Computed values

Crystal & Symmetry & System & Theory & Remark & Top optical phonon [cm⁻¹] \\
\hline
Zn$_3$SeTe$_2$ & I$\bar{4}$m2, tetragonal & +2.4% [001] uniaxial strain & PBEsol & without LO-TO splitting & 206 \\
NbW$_3$ & P2/m, monoclinic & - & PET-OMAD-S (machine-learned potential) & without LO-TO splitting & 234 \\
MgGaAlSe4 & I-4 & at 4 GPa & r²SCAN & without LO-TO splitting & 395 \\
Pt$_3$Cd$_7$ & Im$\bar{3}$m, cubic & - & PET-OMAD-S (machine-learned potential) & without LO-TO splitting & 196 \\
NaTlGeF$_6$ & F$\bar{4}$3m, cubic & - & PET-MAD-S 1.6 (machine-learned potential) & without LO-TO splitting & 602 \\
W$_3$TiS$_3$Se$_5$ & P3m1, trigonal & - & GFN1-xTB (tight binding) & without LO-TO splitting & 416 \\
MgZn & Pm-3m & at 5 GPa & LDA & without LO-TO splitting & 267 \\
Sn2BiTaO6 & Fm-3m & - & PBEsol & without LO-TO splitting & 840 \\
CuPt-ordered Ga$_{0.5}$Al$_{0.5}$As & - & at 0.5 GPa & LDA & without LO-TO splitting & 369 \\
RhAuSn$_2$ & P$\bar{3}$m1, trigonal & - & PET-OMat-S (machine-learned potential) & without LO-TO splitting & 191 \\
sodium selenide & P6$_3$/mmc, hexagonal & at 0.5 GPa & PET-OMAD-S (machine-learned potential) & without LO-TO splitting & 239 \\
Mg3CuS4 & P-6m2 & - & SevenNet-l3i5 (machine-learned potential) & without LO-TO splitting & 339 \\